Simulation summary

1. FeCd13 [C2/m, monoclinic], -1.5% uniaxial strain along [010]: GGA-PBEsol lattice constant a 11.89 Å, lattice constant b 8.287 Å, lattice constant c 5.766 Å, density 9.054 g/cm³, mean distance to the nearest neighbour 2.861 Å, shortest distance from Cd to its first shell of neighbours 2.835 Å